AcCl3 in P63/m by r2SCAN+D4 (remark: without LO-TO splitting) -> highest zone-center phonon 247 cm⁻¹
MgSe3Zn2 in P3m1 by PBE0 -> calculated band gap 3.17 eV